DFT results

## intermetallic Y₂AgSn in P4/mmm
GAM results
remark: doubtful: it relaxed to a cell whose proportions differ from the given one's by over 8%
volume: 26.0 Å³/atom

## CoSnCl₅F in P1, pressure: 2 GPa
HSE06 results
lowest optical phonon at the zone centre (negative if imaginary): 87.95 cm⁻¹

## intermetallic TiV in Imma
PBEsol+DMFT results
largest lasting moment of a d shell in the paramagnet: 0.421 μB
largest instantaneous moment of a d shell: 1.953 μB
mass enhancement of the quasiparticles: 1.323

## BaY₂O₄ (barium yttrium oxide) in Fd3̄m
HISS+SOC results
bulk modulus: 117 GPa

## intermetallic InZn in Fd3̄m
PBEsol results
formation energy: 0.20 eV/atom

## intermetallic ZrPdAuZn in F4̄3m
SCAN results
density of states within about 0.2 eV of the Fermi level: 0.558 states/eV per atom
mean Fermi velocity: 5.670 10⁵ m/s

## CaCdZn₂S₄ (calcium cadmium zinc sulfide) in Amm2, under uniaxial strain of +1.5% in the [100] direction, other dimensions fixed
PBEsol results
remark: without LO-TO splitting
highest zone-center phonon: 314 cm-1

## CuAuCdGeTe4 in I-4
r²SCAN results
volume: 30.1 Å³/atom

## half-Heusler ZrPtPb, in the ZrPtSn lattice
r²SCAN results
calculated band gap: 0.99 eV

## Al₂PSb in Pmc2₁, ε_biax = +1% in the (001) plane, all other strains zero
r²SCAN results
energy relative to the unstrained cell: 2.639 meV/atom
mean in-plane stress, positive in tension: 1.681 GPa

## Zn3AsBr2Cl in Pm
PET-OMAD-S (machine-learned potential) results
bulk modulus: 22 GPa

## SrAlSi (strontium aluminum silicide) in I4₁md, in the SrGaSi lattice
PBEsol results
density of states within about 0.2 eV of the Fermi level: 0.421 states/eV per atom
Drude plasma energy (mean over directions): 3.835 eV
Drude plasma energy (in the basal plane): 3.962 eV
Drude plasma energy (along c): 3.568 eV
resistivity times mean free path, ρλ (mean over directions): 18.37 10⁻¹⁶ Ω m²
resistivity times mean free path, ρλ (in the basal plane): 17.84 10⁻¹⁶ Ω m²

## Mg4ZrAg in P4/mmm
r²SCAN results
formation energy: -0.07 eV/atom

## Ti₄Ta₄SiGe₃ in Amm2, -2.4% (100) biaxial strain
HSE03 results
volume: 16.2 Å³/atom

## Sn₂Pb₃S₃Se₂ in R3̄m
r²SCAN results
formation energy: -0.57 eV/atom

## intermetallic InZr₂Ti in P4/mmm
PBEsol results
bulk modulus: 103 GPa